First-principles data

Crystal	Space group	Theory	Re ε<sub>r</sub> at 633 nm wavelength	Imaginary part of the dielectric constant at a wavelength of 633 nm
BaRu2Si2	Fddd	r²SCAN	8.0	14
Pd<sub>4</sub>CuZn<sub>8</sub>	No. 25	r²SCAN	-13	12
YRhZn<sub>2</sub>	No. 63	r²SCAN	-8.8	15
ScGa5	Cmmm	r²SCAN	-26	40
Sn2Se2S	Cmc21	r²SCAN+rVV10	9.1	6.7
C16H6CuN8	P-1	r²SCAN+rVV10	3.3	1.1
Nb6MoPt	I4/mmm	r²SCAN	-10	31
VWMoRu	No. 216	r²SCAN	8.4	36
Y<sub>2</sub>Sc<sub>3</sub>	No. 166	r²SCAN	-1.8	14
HfZrAuN	No. 63	r²SCAN	-0.30	23
Mg<sub>3</sub>Pd<sub>3</sub>Sn	No. 65	r²SCAN	-10	8.2
Sc<sub>2</sub>Ag<sub>4</sub>Zn<sub>5</sub>	No. 69	r²SCAN	-9.3	15
Mg3Pd4Au	Pmmm	r²SCAN	-8.3	16
Fe<sub>2</sub>CuAl	No. 139	r²SCAN	-6.7	16
Lu<sub>3</sub>TlC	No. 221	r²SCAN	9.6	20
NiAs-type CuSn	No. 194	r²SCAN	-31	31
vanadium (V)	No. 51	r²SCAN	0.77	27
Sr<sub>3</sub>Mg<sub>9</sub>Ag<sub>2</sub>	No. 71	r²SCAN	-13	8.2
Sc4Rh7Sn6	Im-3m	r²SCAN	3.3	25
CrRhAl<sub>2</sub>	No. 225	r²SCAN	6.0	12
A15 V3Au	Pm-3n	r²SCAN	0.06	32
TaAl<sub>14</sub>	No. 136	r²SCAN	-29	43
Mg4Ga2N	I41/amd	r²SCAN	9.6	26
La<sub>2</sub>Au<sub>3</sub>Zn<sub>4</sub>Ge	No. 115	r²SCAN	-8.4	18